formula  symmetry  case  method  result
CaMg₂As₂O₈  P3̄  using the CaMg₂P₂O₈ cell parameters  r2SCAN meta-GGA  lowest optical-branch frequency at the BZ center (negative for an imaginary mode) -81.87 cm^-1; average ε∞ 2.636; directionally averaged long-wavelength refractive index 1.623; Δn (ne − no) 0.000
BaSrCaTeO6  Cm  -  r2SCAN meta-GGA  lowest optical-branch frequency at the BZ center (negative for an imaginary mode) 39.56 cm^-1; average ε∞ 3.568; directionally averaged long-wavelength refractive index 1.889
VGe2  I4/mmm  +5.4% shear strain between [001] and [110]  PET-MAD-S 1.6 (machine-learned potential)  lowest optical-branch frequency at the BZ center (negative for an imaginary mode) 171.2 cm^-1
BiSbAlS₄Cl  Cm  -  r²SCAN+D3(BJ)  lowest optical-branch frequency at the BZ center (negative for an imaginary mode) 50.33 cm^-1